DFT results

According to r2SCAN+rVV10, Ca2AtCl3 (No. 12) has a V_zz(At) of 13.4 ×10²¹ V/m² and an electric field gradient asymmetry η at the astatine nucleus of 0.87.
At the DFT-r2SCAN level, La2Cu4ZnSn (No. 164) shows a V_zz(La) of -1.14 ×10²¹ V/m², an electric field gradient asymmetry η at the lanthanum nucleus of 0.00, an absolute value of the nuclear quadrupole coupling constant of lanthanum of 5.68 MHz, a La NQR frequency ν_NQR (highest line) of 1.22 MHz, a V_zz(Zn) of 10.6 ×10²¹ V/m² and an electric field gradient asymmetry η at the zinc nucleus of 0.00.
According to r2SCAN+rVV10, AsP (R-3m) has a V_zz(As) of -11.3 ×10²¹ V/m², an electric field gradient asymmetry η at the arsenic nucleus of 0.00, an absolute value of the nuclear quadrupole coupling constant of arsenic of 85.2 MHz, an As NQR frequency ν_NQR (highest line) of 42.6 MHz, a V_zz(P) of -2.81 ×10²¹ V/m² and an electric field gradient asymmetry η at the phosphorus nucleus of 0.00.
At the DFT-r2SCAN level, La3ZnIn3 (C2/m) shows a V_zz(Zn) of 2.86 ×10²¹ V/m², an electric field gradient asymmetry η at the zinc nucleus of 0.54, an absolute value of the nuclear quadrupole coupling constant of zinc of 8.44 MHz and a Zn NQR frequency ν_NQR (highest line) of 2.41 MHz.
At the DFT-r2SCAN level, Nb2WGa2 (No. 127) shows a V_zz(Ga) of -2.73 ×10²¹ V/m², an electric field gradient asymmetry η at the gallium nucleus of 0.09, an absolute value of the nuclear quadrupole coupling constant of gallium of 11.3 MHz and a Ga NQR frequency ν_NQR (highest line) of 5.65 MHz.
At the DFT-r2SCAN level, Zr6RhPd (No. 148) shows a V_zz(Pd) of 3.63 ×10²¹ V/m², an electric field gradient asymmetry η at the palladium nucleus of 0.01, an absolute value of the nuclear quadrupole coupling constant of palladium of 58.0 MHz and a Pd NQR frequency ν_NQR (highest line) of 17.4 MHz.
According to r2SCAN+rVV10, RuBr2F6 (No. 2) has a V_zz(Ru) of -2.00 ×10²¹ V/m², an electric field gradient asymmetry η at the ruthenium nucleus of 0.35, an absolute value of the nuclear quadrupole coupling constant of ruthenium of 22.2 MHz and a Ru NQR frequency ν_NQR (highest line) of 6.50 MHz.
At the r2SCAN+rVV10 level, Zr2AtCl5 (Amm2) shows a V_zz(Zr) of -13.0 ×10²¹ V/m², an electric field gradient asymmetry η at the zirconium nucleus of 0.25, an absolute value of the nuclear quadrupole coupling constant of zirconium of 55.3 MHz, a Zr NQR frequency ν_NQR (highest line) of 16.4 MHz, a V_zz(At) of 44.2 ×10²¹ V/m² and an electric field gradient asymmetry η at the astatine nucleus of 0.87.
At the DFT-r2SCAN level, Ba2GeN2 (No. 64) shows a V_zz(Ge) of 20.6 ×10²¹ V/m², an electric field gradient asymmetry η at the germanium nucleus of 0.21, an absolute value of the nuclear quadrupole coupling constant of germanium of 97.7 MHz and a Ge NQR frequency ν_NQR (highest line) of 16.2 MHz.
According to DFT-r2SCAN, Eu2Sc2Sn2O (No. 139) has a V_zz(Eu) of 3.57 ×10²¹ V/m², an electric field gradient asymmetry η at the europium nucleus of 0.00, an absolute value of the nuclear quadrupole coupling constant of europium of 78.0 MHz, a Eu NQR frequency ν_NQR (highest line) of 23.4 MHz, a V_zz(Sc) of -1.12 ×10²¹ V/m² and an electric field gradient asymmetry η at the scandium nucleus of 0.03.
At the DFT-r2SCAN level, La2YMg3 (No. 123) shows a V_zz(La) of -3.05 ×10²¹ V/m², an electric field gradient asymmetry η at the lanthanum nucleus of 0.00, an absolute value of the nuclear quadrupole coupling constant of lanthanum of 15.2 MHz, a La NQR frequency ν_NQR (highest line) of 3.26 MHz, a V_zz(Y) of 1.34 ×10²¹ V/m² and an electric field gradient asymmetry η at the yttrium nucleus of 0.00.
According to r2SCAN+rVV10, Hg2Se2Br (No. 2) has a V_zz(Br) of 10.2 ×10²¹ V/m², an electric field gradient asymmetry η at the bromine nucleus of 0.75, an absolute value of the nuclear quadrupole coupling constant of bromine of 76.3 MHz and a Br NQR frequency ν_NQR (highest line) of 41.6 MHz.
At the DFT-r2SCAN level, FeGa4Al (No. 140) shows a V_zz(Fe) of -0.27 ×10²¹ V/m², an electric field gradient asymmetry η at the iron nucleus of 0.00, a V_zz(Ga) of -6.57 ×10²¹ V/m², an electric field gradient asymmetry η at the gallium nucleus of 0.65, an absolute value of the nuclear quadrupole coupling constant of gallium of 27.1 MHz and a Ga NQR frequency ν_NQR (highest line) of 14.5 MHz.
At the DFT-r2SCAN level, Sr2MgPt3As4 (No. 115) shows a V_zz(Sr) of -1.12 ×10²¹ V/m², an electric field gradient asymmetry η at the strontium nucleus of 0.91, an absolute value of the nuclear quadrupole coupling constant of strontium of 8.28 MHz, a Sr NQR frequency ν_NQR (highest line) of 1.28 MHz, a V_zz(Mg) of -0.06 ×10²¹ V/m² and an electric field gradient asymmetry η at the magnesium nucleus of 0.00.
At the DFT-r2SCAN level, Dy2Cr2C3 (No. 12) shows a V_zz(Cr) of 1.20 ×10²¹ V/m², an electric field gradient asymmetry η at the chromium nucleus of 0.18, an absolute value of the nuclear quadrupole coupling constant of chromium of 4.36 MHz and a Cr NQR frequency ν_NQR (highest line) of 2.19 MHz.
At the DFT-r2SCAN level, ScPd7Sb2 (No. 139) shows a V_zz(Sc) of -0.19 ×10²¹ V/m², an electric field gradient asymmetry η at the scandium nucleus of 0.00, an absolute value of the nuclear quadrupole coupling constant of scandium of 1.03 MHz, a Sc NQR frequency ν_NQR (highest line) of 0.221 MHz, a V_zz(Sb) of -7.41 ×10²¹ V/m² and an electric field gradient asymmetry η at the antimony nucleus of 0.00.
According to DFT-r2SCAN, FeCo2Al4 (No. 139) has a V_zz(Fe) of -1.85 ×10²¹ V/m², an electric field gradient asymmetry η at the iron nucleus of 0.00, a V_zz(Co) of 2.32 ×10²¹ V/m², an electric field gradient asymmetry η at the cobalt nucleus of 0.44, an absolute value of the nuclear quadrupole coupling constant of cobalt of 23.6 MHz and a Co NQR frequency ν_NQR (highest line) of 4.95 MHz.
At the r2SCAN+rVV10 level, Tl2CeBiS4 (No. 10) shows a V_zz(Bi) of 4.18 ×10²¹ V/m², an electric field gradient asymmetry η at the bismuth nucleus of 0.48, an absolute value of the nuclear quadrupole coupling constant of bismuth of 42.7 MHz and a Bi NQR frequency ν_NQR (highest line) of 6.97 MHz.
According to r2SCAN+U, Pr2CoPtO6 (P21/c) has a V_zz(Co) of 8.91 ×10²¹ V/m², an electric field gradient asymmetry η at the cobalt nucleus of 0.54, an absolute value of the nuclear quadrupole coupling constant of cobalt of 90.5 MHz and a Co NQR frequency ν_NQR (highest line) of 18.8 MHz.
According to DFT-r2SCAN, Mg2Pt9Sb (No. 123) has a V_zz(Mg) of -0.05 ×10²¹ V/m², an electric field gradient asymmetry η at the magnesium nucleus of 0.00, an absolute value of the nuclear quadrupole coupling constant of magnesium of 0.237 MHz, a Mg NQR frequency ν_NQR (highest line) of 0.071 MHz, a V_zz(Sb) of 6.61 ×10²¹ V/m² and an electric field gradient asymmetry η at the antimony nucleus of 0.00.
According to r2SCAN+rVV10, K2PbSnBr6 (R3) has a V_zz(Pb) of 1.11 ×10²¹ V/m², an electric field gradient asymmetry η at the lead nucleus of 0.00, a V_zz(Sn) of 0.145 ×10²¹ V/m² and an electric field gradient asymmetry η at the tin nucleus of 0.00.
At the DFT-r2SCAN level, CsBaSiO3(OH) (P21) shows a V_zz(Si) of 3.21 ×10²¹ V/m² and an electric field gradient asymmetry η at the silicon nucleus of 0.39.
At the r2SCAN+rVV10 level, K3NaTh2Te6 (C2/m) shows a V_zz(Na) of 0.48 ×10²¹ V/m², an electric field gradient asymmetry η at the sodium nucleus of 0.10, an absolute value of the nuclear quadrupole coupling constant of sodium of 1.21 MHz, a Na NQR frequency ν_NQR (highest line) of 0.605 MHz, a V_zz(Th) of 7.65 ×10²¹ V/m² and an electric field gradient asymmetry η at the thorium nucleus of 0.99.
At the DFT-r2SCAN level, La3AcZr4O14 (No. 166) shows a V_zz(La) of -18.1 ×10²¹ V/m², an electric field gradient asymmetry η at the lanthanum nucleus of 0.02, an absolute value of the nuclear quadrupole coupling constant of lanthanum of 90.3 MHz, a La NQR frequency ν_NQR (highest line) of 19.3 MHz, a V_zz(Ac) of -22.6 ×10²¹ V/m² and an electric field gradient asymmetry η at the actinium nucleus of 0.00.